Computed values

PBEsol run on Y2InGaO6 (P-6m2), +2% uniaxial strain along [11-20], other dimensions held finished: electron band mass = 0.37 mₑ
optB88-vdW run on 1T-tantalum diselenide finished: heat of formation = -0.8 eV per atom
SevenNet-0 (machine-learned potential) run on MnFePtNi5 (Immm), -1% uniaxial strain along [001] finished: volume per atom = 12 Å³/atom
PBE+D3(BJ) run on ZrMoS4 (P-6m2), -2.4% biaxial strain in the (0001) plane finished: a = 3.257 Å, lattice constant c = 12.12 Å, volumetric mass density = 4.702 g cm⁻³, mean nearest-neighbor separation = 2.465 Å, distance from zirconium to the closest atom in its first coordination shell = 2.507 Å, maximum first-shell Zr–neighbour separation r_max = 2.507 Å
LDA run on HfTa3Si4 (Pmmn) (remark: doubtful: it includes the strain energy of another functional's geometry) finished: heat of formation = -0.3 eV per atom
PBEsol run on GaAlO3 (I4/mcm) finished: volume per atom = 9 Å³/atom
PBE run on WRh3 (P63/mmc), -2% biaxial strain in the (0001) plane finished: average DOS within approximately ±0.2 eV of the Fermi level = 0.776 states/eV per atom, average of the two in-plane principal stresses (tension taken as positive) = -12.07 GPa
r2SCAN+D3(BJ) run on AsSI (Pnma) finished: maximum first-shell As–neighbour separation r_max = 2.552 Å